Simulation summary

formula  symmetry  functional  remark  result
Rb$_2$InBiBr$_6$  Fm$\bar{3}$m  MGGAC  -  harmonic average of the effective mass of holes over crystal directions 0.110 m_0; median photon energy hν for optical transitions 3.379 eV
Rh$_3$Ni$_5$  I$\bar{4}$m2  MACE-MPA-0 (machine-learned potential)  -  polycrystalline shear modulus in the Voigt-Reuss-Hill approximation 97.18 GPa; VRH-averaged elastic modulus E 253.8 GPa; c$_{11}$ 295.6 GPa; c$_{12}$ 178.0 GPa; c$_{13}$ 174.1 GPa; c$_{33}$ 313.8 GPa
Zn$_4$Ag$_4$Bi$_3$Sb  I4mm  optB86b-vdW  -  density of states N(E) averaged over approximately E$_F$ ± 0.4 eV 0.359 states/eV per atom
Fe$_4$Ni$_3$  I4/mmm  EAM (force field)  doubtful: it relaxed to a cell whose proportions differ from the given one's by over 8%  bulk modulus B 140 GPa